Simulation summary

RPBE adsorption energies and vibrations in a desorption rate by detailed balance predicts that Rh3Ag/Rh(111), 100 °C has a desorption temperature T_des of 475 K. RPBE adsorption energies and vibrations in a desorption rate by detailed balance predicts that Pt/Ni/Rh(111), 150 °C has a desorption temperature T_des of 207 K. RPBE adsorption energies and vibrations in a desorption rate by detailed balance predicts that Pd3In/Rh(111) under +1.5% strain at 170 °C has a desorption temperature T_des of 324 K. RPBE adsorption energies and vibrations in a desorption rate by detailed balance gives Pt/Co/Ru(0001) at 200 °C a desorption temperature T_des of 182 K. RPBE adsorption energies and vibrations in a desorption rate by detailed balance gives Pt3Au/Ru(0001) under +1.5% strain at 120 °C a desorption temperature T_des of 255 K. RPBE adsorption energies and vibrations in a desorption rate by detailed balance predicts that −0.3% strained Pd(111) at 180 °C has a desorption temperature T_des of 498 K.